Calculated properties

[DFT (PBEsol)] Ga7Te10 (R32), tellurium-site chromium (site 5 of 5), sublattice concentration 1/20: total spin magnetic moment of the cell = 4 μB, largest on-site spin moment = 3.606 μB
[DFT (r2SCAN)] HfCoAl (P-62m): a-axis length = 6.829 angstrom, lattice constant c = 3.380 angstrom, density = 9.651 g cm⁻³, avg. NN distance rNN = 2.536 angstrom, minimum interatomic distance = 2.402 angstrom
[PBEsol+SOC] HoTiGe (P4/nmm): magnetic moment = 1.09 μB/atom
[HSE06+D3] gamma-InSe (R3m), indium-site aluminum (site 2 of 2), doped with 7.14% aluminum: calculated largest gap near EF = 1.329 eV, calculated electronic gap between occupied and empty levels = 1.329 eV [measured: undoped InSe (γ, R3m): band gap 1.29 eV]